First-principles data

Compound  Symmetry  Case  Functional  Density of states within about 0.2 eV of the Fermi level [states/eV per atom]  Mean Fermi velocity [10⁵ m/s]
PdNiSi2  P4mm  at 1.5 GPa  PBE  0.278  6.419